Calculated properties

- gaseous SiF2Br, name: bromodifluorosilyl radical: binary-encounter-Bethe (BEB) theory on G0W0 levels//ωB97X-D3(BJ) (remark: not checked against measurements) total cross section for ionization by electron impact at 70 eV 8.60 Å², total cross section for ionization by electron impact at 100 eV 8.54 Å², total cross section for ionization by electron impact at 200 eV 7.03 Å², total cross section for ionization by electron impact at 500 eV 4.27 Å², total cross section for ionization by electron impact at 1000 eV 2.63 Å²
- gaseous Pt(CO)4, name: tetracarbonylplatinum: binary-encounter-Bethe (BEB) theory on G0W0 levels//ωB97X-D3(BJ) (remark: not checked against measurements) total cross section for ionization by electron impact at 70 eV 17.9 Å², total cross section for ionization by electron impact at 100 eV 18.1 Å², total cross section for ionization by electron impact at 200 eV 15.3 Å², total cross section for ionization by electron impact at 500 eV 9.44 Å², total cross section for ionization by electron impact at 1000 eV 5.85 Å²